[r²SCAN+rVV10 on rev-vdW-DF2 geometries] (111) face of bare copper, ordered monolayer of the sulfonic acid C6H6O3S (R-SO3H → RSO3* + ½ H2, R = phenyl), packing density 3.64 molecules/nm², 1 per supercell (remark: this kind of calculation missed its lab check; such changes were mostly too negative): work function change upon coating = -0.70 eV